Computed values

detailed balance with unit sticking on rev-vdW-DF2 gives CH₃Cl/RhAl(110) with mixed Al/Rh termination (remark: this method missed its lab check on binding energies) a log10 of the desorption rate constant in s⁻¹ (200 °C) of 10.6, a log10 of the desorption rate constant in s⁻¹ (300 °C) of 11.3 and a log10 of the desorption rate constant in s⁻¹ (400 °C) of 11.7.
detailed balance with unit sticking on r²SCAN+rVV10//rev-vdW-DF2 predicts that adsorbed IrI3 on Ir(111) (remark: the same calculation in rev-vdW-DF2 missed its lab check on binding energies) has a log10 of the desorption rate constant in s⁻¹ (200 °C) of -51.1, a log10 of the desorption rate constant in s⁻¹ (300 °C) of -39.0 and a log10 of the desorption rate constant in s⁻¹ (400 °C) of -30.4.
detailed balance with unit sticking on rev-vdW-DF2 gives IrF₄/IrAl(110) with mixed Al/Ir termination (remark: this method missed its lab check on binding energies) a log10 of the desorption rate constant in s⁻¹ (200 °C) of -34.3, a log10 of the desorption rate constant in s⁻¹ (300 °C) of -25.1 and a log10 of the desorption rate constant in s⁻¹ (400 °C) of -18.7.
detailed balance with unit sticking on r²SCAN+rVV10//rev-vdW-DF2 predicts that Rh(cod)Cp adsorbed on Rh(211) (cod: 1,5-cyclooctadiene) (remark: the same calculation in rev-vdW-DF2 missed its lab check on binding energies; the slab's lower magnetic state isn't used) has a log10 of the desorption rate constant in s⁻¹ (200 °C) of -21.9, a log10 of the desorption rate constant in s⁻¹ (300 °C) of -14.8 and a log10 of the desorption rate constant in s⁻¹ (400 °C) of -9.8.
detailed balance with unit sticking on RPBE//rev-vdW-DF2 predicts that O₃_ads on ruthenium (10-15) (remark: the same calculation in rev-vdW-DF2 missed its lab check on binding energies; some starts fell apart, so it may be short-lived) has a log10 of the desorption rate constant in s⁻¹ (200 °C) of -19.0, a log10 of the desorption rate constant in s⁻¹ (300 °C) of -13.0 and a log10 of the desorption rate constant in s⁻¹ (400 °C) of -8.7.
detailed balance with unit sticking on optB88-vdW//rev-vdW-DF2 predicts that SiI₃OC(CH₃)(CHC(CH₃)(O)) surface species on Co/Si-terminated CoSi(100) (remark: the same calculation in rev-vdW-DF2 missed its lab check on binding energies; a lower, chelated state may have been missed) has a log10 of the desorption rate constant in s⁻¹ (200 °C) of -9.8, a log10 of the desorption rate constant in s⁻¹ (300 °C) of -4.6 and a log10 of the desorption rate constant in s⁻¹ (400 °C) of -0.9.
detailed balance with unit sticking on r²SCAN+rVV10//rev-vdW-DF2 predicts that HN(CH3)2 adsorbed on Ni/Si-terminated NiSi(111) (remark: the same calculation in rev-vdW-DF2 missed its lab check on binding energies) has a log10 of the desorption rate constant in s⁻¹ (200 °C) of -0.6, a log10 of the desorption rate constant in s⁻¹ (300 °C) of 2.5 and a log10 of the desorption rate constant in s⁻¹ (400 °C) of 4.6.
detailed balance with unit sticking on rev-vdW-DF2 predicts that AlHBr2 adsorbed on Al-terminated Al3Ta(110) (remark: this method missed its lab check on binding energies) has a log10 of the desorption rate constant in s⁻¹ (200 °C) of -6.9, a log10 of the desorption rate constant in s⁻¹ (300 °C) of -2.7 and a log10 of the desorption rate constant in s⁻¹ (400 °C) of 0.2.
detailed balance with unit sticking on rev-vdW-DF2 gives CH₃I/CoSi₂(110) with mixed Co/Si termination (remark: this method missed its lab check on binding energies) a log10 of the desorption rate constant in s⁻¹ (200 °C) of 7.1, a log10 of the desorption rate constant in s⁻¹ (300 °C) of 8.5 and a log10 of the desorption rate constant in s⁻¹ (400 °C) of 9.4.
detailed balance with unit sticking on optB88-vdW//rev-vdW-DF2 gives the Si₃H₈ adsorbate on a Mo/Si-terminated (110) slab of tetragonal MoSi₂ (remark: the same calculation in rev-vdW-DF2 missed its lab check on binding energies; an adsorbate has partly split) a log10 of the desorption rate constant in s⁻¹ (200 °C) of -11.1, a log10 of the desorption rate constant in s⁻¹ (300 °C) of -5.8 and a log10 of the desorption rate constant in s⁻¹ (400 °C) of -2.1.
detailed balance with unit sticking on optB88-vdW//rev-vdW-DF2 gives Ru(tmm)(CO)3 adsorbed on Al-terminated RuAl(100) (tmm: trimethylenemethane) (remark: the same calculation in rev-vdW-DF2 missed its lab check on binding energies) a log10 of the desorption rate constant in s⁻¹ (200 °C) of 0.0, a log10 of the desorption rate constant in s⁻¹ (300 °C) of 3.1 and a log10 of the desorption rate constant in s⁻¹ (400 °C) of 5.2.
detailed balance with unit sticking on optB88-vdW//rev-vdW-DF2 predicts that the SiH₃OC(CH₃)(CHC(CH₃)(O)) surface species on Mo(110) (remark: the same calculation in rev-vdW-DF2 missed its lab check on binding energies; a lower, chelated state may have been missed; some starts fell apart, so it may be short-lived) has a log10 of the desorption rate constant in s⁻¹ (200 °C) of -25.5, a log10 of the desorption rate constant in s⁻¹ (300 °C) of -17.6 and a log10 of the desorption rate constant in s⁻¹ (400 °C) of -12.0.